DFT results

beta-gallium oxide, point defect Mo_Ga, tetrahedral Ga site, charge +1, 2 unpaired electrons by HSE06 → d(Mo–O) to the closest O atom 1.85 angstrom, bond-stretching force constant k between Mo and its nearest O neighbor 19.2 eV/Å², distance from Mo to each of its 2nd to 4th closest O neighbours 1.92 angstrom, k_stretch(Mo–O) for the 2nd–4th closest O atoms to Mo 14.9 eV/Å²